With rev-vdW-DF2, we obtain for Mo2 cluster adsorbed on the clean (-111) surface of monoclinic HfO₂ (most stable structure located, not reacted with the substrate) (remark: the same calculation in r2SCAN+rVV10 missed its lab check; rests on an intact structure that is metastable against reacting with the surface) a binding energy per atom against isolated adatoms (positive if bound) of 2.13 eV and an energy to detach one atom as an isolated adatom of 4.25 eV.

Calculations on interstitial O near the interface of amorphous HfO2 on amorphous InGaZn4O7 (2.8 Å into the amorphous InGaZn4O7 from interface 1, bonded to 1 In + 1 O + 1 Zn at charge +1, bonded to 1 Ga + 3 Zn at charge -2) with HSE06 (remark: one site in one model; the glass itself may hold the carrier; its depth differs with its charge; this method missed its lab check) yield a transition level above valence band of amorphous InGaZn4O7 (0/-2) of 1.93 eV, a transition level below conduction band of amorphous InGaZn4O7 (0/-2) of 0.54 eV, a transition level above valence band of amorphous HfO2 (0/-2) of 1.63 eV and a transition level below conduction band of amorphous HfO2 (0/-2) of 3.92 eV.

With LDA, we obtain for wurtzite Al₀.₇₅Sc₀.₂₅N with 8.33% Ga on the cation sublattice ((0001) film, +1% biaxial strain, one Al₃₂Sc₁₂Ga₄N₄₈ SQS, single-domain) (remark: not checked against measurements) a piezoelectric constant e33 of 2.69 C/m², a piezoelectric constant e31 of -0.73 C/m², a piezoelectric constant e15 of -0.24 C/m² and a piezoelectric constant e31,f of a clamped film of -2.40 C/m².

Calculations on the reaction CHNH2* → CNH2* + H* on Si-terminated tetragonal WSi2(112) with harmonic transition-state theory on rev-vdW-DF2 (remark: this method missed its lab check on barriers) yield a log10 of the backward rate constant in s⁻¹ (300 °C, per site at unit coverages) of 3.8.